DFT results

1. rhombohedral MgAl2Te2S2 (space group R-3m, rhombohedral): r²SCAN with spin-orbit coupling spin splitting at the top of the valence band with the r2SCAN meta-GGA 0.000 meV, Rashba parameter at the VBM (r2SCAN) 0.00 eV Å, r2SCAN spin splitting at the conduction band minimum 0.000 meV, r2SCAN Rashba coefficient αR at the CBM 0.00 eV Å, valley splitting energy at the top of the valence band with the r2SCAN meta-GGA 0.000 meV
2. tetragonal LiInPo2 (space group I-42d, tetragonal): r²SCAN with spin-orbit coupling spin splitting at the top of the valence band with the r2SCAN meta-GGA 1 meV, Rashba parameter at the VBM (r2SCAN) 0.17 eV Å, uniaxial share of the spin texture around the valence band maximum, calculated with r2SCAN 50 %, overall weight of one spin axis in the VB-edge spin texture with the r2SCAN meta-GGA 48 %, r2SCAN spin splitting at the conduction band minimum 31 meV
3. monoclinic Tl2Ag2ThTe4 (space group C2/m, monoclinic): r²SCAN with spin-orbit coupling spin splitting at the top of the valence band with the r2SCAN meta-GGA 0.000 meV, Rashba parameter at the VBM (r2SCAN) 0.00 eV Å, r2SCAN spin splitting at the conduction band minimum 0.000 meV, r2SCAN Rashba coefficient αR at the CBM 0.00 eV Å, valley splitting energy at the top of the valence band with the r2SCAN meta-GGA 0.000 meV
4. monoclinic AuBrCl2 (space group C2/m, monoclinic): r²SCAN with spin-orbit coupling spin splitting at the top of the valence band with the r2SCAN meta-GGA 0.000 meV, Rashba parameter at the VBM (r2SCAN) 0.00 eV Å, r2SCAN spin splitting at the conduction band minimum 0.000 meV, r2SCAN Rashba coefficient αR at the CBM 0.00 eV Å, valley splitting energy at the top of the valence band with the r2SCAN meta-GGA 0.000 meV
5. AgSiF5 (space group I-4): r²SCAN with spin-orbit coupling spin splitting at the top of the valence band with the r2SCAN meta-GGA 0.000 meV, r2SCAN spin splitting at the conduction band minimum 0.000 meV, r2SCAN Rashba coefficient αR at the CBM 0.00 eV Å, valley splitting energy at the top of the valence band with the r2SCAN meta-GGA 0.000 meV
6. monoclinic Ag3TeBr (space group Cc, monoclinic): r²SCAN with spin-orbit coupling spin splitting at the top of the valence band with the r2SCAN meta-GGA 73 meV, Rashba parameter at the VBM (r2SCAN) 0.59 eV Å, uniaxial share of the spin texture around the valence band maximum, calculated with r2SCAN 96 %, r2SCAN spin splitting at the conduction band minimum 45 meV, r2SCAN Rashba coefficient αR at the CBM 0.62 eV Å
7. hexagonal KCuSe (space group P6_3/mmc, hexagonal): r²SCAN with spin-orbit coupling spin splitting at the top of the valence band with the r2SCAN meta-GGA 0.000 meV, Rashba parameter at the VBM (r2SCAN) 0.00 eV Å, r2SCAN spin splitting at the conduction band minimum 0.000 meV, r2SCAN Rashba coefficient αR at the CBM 0.00 eV Å, valley splitting energy at the top of the valence band with the r2SCAN meta-GGA 0.000 meV
8. orthorhombic LiInS2 (space group Pmc2_1, orthorhombic): r²SCAN with spin-orbit coupling spin splitting at the top of the valence band with the r2SCAN meta-GGA 1 meV, Rashba parameter at the VBM (r2SCAN) 0.07 eV Å, uniaxial share of the spin texture around the valence band maximum, calculated with r2SCAN 100 %, overall weight of one spin axis in the VB-edge spin texture with the r2SCAN meta-GGA 99 %, r2SCAN spin splitting at the conduction band minimum 0.000 meV
9. rhombohedral LiAgGe2Te3 (space group R3m, rhombohedral): r²SCAN with spin-orbit coupling spin splitting at the top of the valence band with the r2SCAN meta-GGA 48 meV, r2SCAN spin splitting at the conduction band minimum 10 meV, r2SCAN Rashba coefficient αR at the CBM 0.57 eV Å, uniaxial spin fraction at the CB edge (r2SCAN) 50 %, overall uniaxial spin fraction at the conduction band minimum in r²SCAN 50 %
10. trigonal Si5H3Cl (space group P3, trigonal): r²SCAN with spin-orbit coupling spin splitting at the top of the valence band with the r2SCAN meta-GGA 24 meV, Rashba parameter at the VBM (r2SCAN) 0.16 eV Å, uniaxial share of the spin texture around the valence band maximum, calculated with r2SCAN 100 %, overall weight of one spin axis in the VB-edge spin texture with the r2SCAN meta-GGA 100 %, r2SCAN spin splitting at the conduction band minimum 0.000 meV
11. SnGeTe2 (space group Cm): r²SCAN with spin-orbit coupling spin splitting at the top of the valence band with the r2SCAN meta-GGA 57 meV, r2SCAN spin splitting at the conduction band minimum 82 meV, r2SCAN Rashba coefficient αR at the CBM 2.09 eV Å, uniaxial spin fraction at the CB edge (r2SCAN) 56 %, valley splitting energy at the top of the valence band with the r2SCAN meta-GGA 57 meV
12. cubic K2CaGeCl6 (space group Fm-3m, cubic): r²SCAN with spin-orbit coupling spin splitting at the top of the valence band with the r2SCAN meta-GGA 0.000 meV, Rashba parameter at the VBM (r2SCAN) 0.00 eV Å, r2SCAN spin splitting at the conduction band minimum 0.000 meV, r2SCAN Rashba coefficient αR at the CBM 0.00 eV Å, valley splitting energy at the top of the valence band with the r2SCAN meta-GGA 0.000 meV
13. trigonal Ba2PtCl2 (space group P-3m1, trigonal): r²SCAN with spin-orbit coupling spin splitting at the top of the valence band with the r2SCAN meta-GGA 0.000 meV, Rashba parameter at the VBM (r2SCAN) 0.00 eV Å, r2SCAN spin splitting at the conduction band minimum 0.000 meV, r2SCAN Rashba coefficient αR at the CBM 0.00 eV Å, valley splitting energy at the top of the valence band with the r2SCAN meta-GGA 0.000 meV
14. Cs2AgSbCl6 double perovskite (space group Fm-3m): r²SCAN with spin-orbit coupling spin splitting at the top of the valence band with the r2SCAN meta-GGA 0.000 meV, Rashba parameter at the VBM (r2SCAN) 0.00 eV Å, r2SCAN spin splitting at the conduction band minimum 0.000 meV, r2SCAN Rashba coefficient αR at the CBM 0.00 eV Å, valley splitting energy at the top of the valence band with the r2SCAN meta-GGA 0.000 meV
15. RbPd2Se3 (space group R-3m): r²SCAN with spin-orbit coupling spin splitting at the top of the valence band with the r2SCAN meta-GGA 0.000 meV, Rashba parameter at the VBM (r2SCAN) 0.00 eV Å, r2SCAN spin splitting at the conduction band minimum 0.000 meV, r2SCAN Rashba coefficient αR at the CBM 0.00 eV Å, valley splitting energy at the top of the valence band with the r2SCAN meta-GGA 0.000 meV
16. TlIn3I2Br2 (space group Pmm2): r²SCAN with spin-orbit coupling spin splitting at the top of the valence band with the r2SCAN meta-GGA 36 meV, Rashba parameter at the VBM (r2SCAN) 0.42 eV Å, uniaxial share of the spin texture around the valence band maximum, calculated with r2SCAN 95 %, overall weight of one spin axis in the VB-edge spin texture with the r2SCAN meta-GGA 94 %, r2SCAN spin splitting at the conduction band minimum 153 meV
17. rhombohedral KSnSbAs2 (space group R3m, rhombohedral): r²SCAN with spin-orbit coupling spin splitting at the top of the valence band with the r2SCAN meta-GGA 97 meV, r2SCAN spin splitting at the conduction band minimum 4 meV, r2SCAN Rashba coefficient αR at the CBM 0.39 eV Å, uniaxial spin fraction at the CB edge (r2SCAN) 50 %, valley splitting energy at the top of the valence band with the r2SCAN meta-GGA 97 meV
18. matlockite-type BiOI: r²SCAN with spin-orbit coupling spin splitting at the top of the valence band with the r2SCAN meta-GGA 0.000 meV, Rashba parameter at the VBM (r2SCAN) 0.00 eV Å, r2SCAN spin splitting at the conduction band minimum 0.000 meV, r2SCAN Rashba coefficient αR at the CBM 0.00 eV Å, valley splitting energy at the top of the valence band with the r2SCAN meta-GGA 0.000 meV
19. Sr2Cd3O5 (space group R3m): r²SCAN with spin-orbit coupling spin splitting at the top of the valence band with the r2SCAN meta-GGA 0.000 meV, Rashba parameter at the VBM (r2SCAN) 0.07 eV Å, uniaxial share of the spin texture around the valence band maximum, calculated with r2SCAN 97 %, overall weight of one spin axis in the VB-edge spin texture with the r2SCAN meta-GGA 62 %, r2SCAN spin splitting at the conduction band minimum 0.000 meV
20. trigonal CaBi2Br2 (space group P-3m1, trigonal): r²SCAN with spin-orbit coupling spin splitting at the top of the valence band with the r2SCAN meta-GGA 0.000 meV, Rashba parameter at the VBM (r2SCAN) 0.00 eV Å, r2SCAN spin splitting at the conduction band minimum 0.000 meV, r2SCAN Rashba coefficient αR at the CBM 0.00 eV Å, valley splitting energy at the top of the valence band with the r2SCAN meta-GGA 0.000 meV
21. monoclinic LuBi2S4Cl (space group C2/m, monoclinic): r²SCAN with spin-orbit coupling spin splitting at the top of the valence band with the r2SCAN meta-GGA 0.000 meV, Rashba parameter at the VBM (r2SCAN) 0.00 eV Å, r2SCAN spin splitting at the conduction band minimum 0.000 meV, r2SCAN Rashba coefficient αR at the CBM 0.00 eV Å, valley splitting energy at the top of the valence band with the r2SCAN meta-GGA 0.000 meV
22. trigonal LuCd2InS4 (space group P-3m1, trigonal): r²SCAN with spin-orbit coupling spin splitting at the top of the valence band with the r2SCAN meta-GGA 0.000 meV, Rashba parameter at the VBM (r2SCAN) 0.00 eV Å, r2SCAN spin splitting at the conduction band minimum 0.000 meV, r2SCAN Rashba coefficient αR at the CBM 0.00 eV Å, valley splitting energy at the top of the valence band with the r2SCAN meta-GGA 0.000 meV
23. orthorhombic HgZn2S3 (space group Cmc2_1, orthorhombic): r²SCAN with spin-orbit coupling spin splitting at the top of the valence band with the r2SCAN meta-GGA 1 meV, Rashba parameter at the VBM (r2SCAN) 0.07 eV Å, uniaxial share of the spin texture around the valence band maximum, calculated with r2SCAN 54 %, overall weight of one spin axis in the VB-edge spin texture with the r2SCAN meta-GGA 53 %, r2SCAN spin splitting at the conduction band minimum 0.000 meV
24. tetragonal RbICl (space group I4/mmm, tetragonal): r²SCAN with spin-orbit coupling spin splitting at the top of the valence band with the r2SCAN meta-GGA 0.000 meV, Rashba parameter at the VBM (r2SCAN) 0.00 eV Å, r2SCAN spin splitting at the conduction band minimum 0.000 meV, r2SCAN Rashba coefficient αR at the CBM 0.00 eV Å, valley splitting energy at the top of the valence band with the r2SCAN meta-GGA 0.000 meV